1. KLaInTaO6 (P4mm): MACE-MPA-0 (machine-learned potential) formation energy from the elements -2.72 eV/atom
2. Cd2TiSiO6 (Fm-3m): MACE-MPA-0+D3(BJ) (machine-learned potential) formation energy from the elements -2.24 eV/atom
3. Li4EuPr2Si4 (Immm): PBE+U formation energy from the elements -0.46 eV/atom
4. NbZrTiO6 (P3m1): WC (remark: doubtful: it includes the strain energy of another functional's geometry) formation energy from the elements -3.12 eV/atom
5. Rb2PbSnIBr5 (Pmmm): DFT (PBEsol) formation energy from the elements -1.27 eV/atom
6. ReSeTe (P-3m1): DFT (PBE) (remark: doubtful: it includes the strain energy of another functional's geometry) formation energy from the elements 0.10 eV/atom
7. CsFeBO3 (P212121): PBE+U formation energy from the elements -2.23 eV/atom
8. AgIn4 (P-6m2): DFT-LDA formation energy from the elements 0.02 eV/atom
9. Zn7HgS8 (P3m1): DFT-LDA formation energy from the elements -0.80 eV/atom
10. TiMoN (R3m): DFT (PBE) formation energy from the elements -0.78 eV/atom
11. BaTaO3 (Pm-3m): DFT (PBE) (remark: doubtful: it includes the strain energy of another functional's geometry) formation energy from the elements -2.83 eV/atom
12. zinc-blende aluminium antimonide: PBE+D3(BJ) formation energy from the elements -0.11 eV/atom [measured: formation enthalpy = -0.261 eV/atom (zincblende, 298.15 K)]
13. ZrHf3Si4 (Pmm2): DFT (PBE) formation energy from the elements -0.48 eV/atom
14. HfZrGe2O8 (I-4): DFT (r2SCAN) formation energy from the elements -2.88 eV/atom
15. Mg3PSb (Pmm2): PET-OMAD-S (machine-learned potential) formation energy from the elements -0.44 eV/atom
16. Fe4O3F5 (Cmcm): DFT (PBEsol) (remark: not the ground state) formation energy from the elements -1.64 eV/atom
17. In5PBiSb3 (R3m): DFT (PBEsol) formation energy from the elements -0.03 eV/atom
18. HfZrSe4 (Cmmm): PET-OMat-S (machine-learned potential) formation energy from the elements -1.19 eV/atom
19. SnCl4 (P2/c): PBE+D3(BJ) formation energy from the elements -1.02 eV/atom
20. Ba2SrTi3O9 (P3m1): DFT (r2SCAN) (remark: doubtful: it includes the strain energy of another functional's geometry) formation energy from the elements -3.42 eV/atom
21. B20 ruthenium monosilicide: DFT (PBEsol) formation energy from the elements -0.70 eV/atom [measured: RuSi (phase not stated): formation enthalpy = -84.5 kJ/mol (298 K)]
22. Zr2WMoN4 (Cm): DFT (r2SCAN) formation energy from the elements -1.01 eV/atom
23. beta-tritin tetranitride: DFT (PBEsol) (remark: doubtful: it includes the strain energy of another functional's geometry) formation energy from the elements 0.22 eV/atom
24. Au2InGaO4 (C2/m): MACE-MPA-0 (machine-learned potential) formation energy from the elements -1.17 eV/atom
25. Sn2GeSi (R3m): DFT (PBE) formation energy from the elements 0.18 eV/atom
26. CoNiB2 (P4/mmm): DFT (PBE) formation energy from the elements 0.01 eV/atom
27. dicobalt silicide (P63/mmc): PET-OMat-S (machine-learned potential) formation energy from the elements -0.37 eV/atom [measured: Co2Si (Pnma): formation enthalpy = -0.399 eV/atom (298 K, listed as formation energy)]
28. Ca2VPtO6 (C2/m): DFT (PBEsol) formation energy from the elements -2.23 eV/atom
29. WC-type NbN (P-6m2): revPBE (remark: doubtful: it includes the strain energy of another functional's geometry) formation energy from the elements -1.01 eV/atom [measured: NbN (phase not stated): formation enthalpy = -235.9 kJ/mol (298 K)]
30. L12 Pt3Zn: PET-OMat-S (machine-learned potential) formation energy from the elements -0.33 eV/atom
31. GeBi3SbTe7 (P3m1): DFT-LDA (remark: doubtful: it includes the strain energy of another functional's geometry) formation energy from the elements -0.15 eV/atom
32. Y2SiGeO7 (Cm): DFT (r2SCAN) formation energy from the elements -3.21 eV/atom